La2Sc2Si2B (I4/mmm); r2SCAN; compression modulus 67 GPa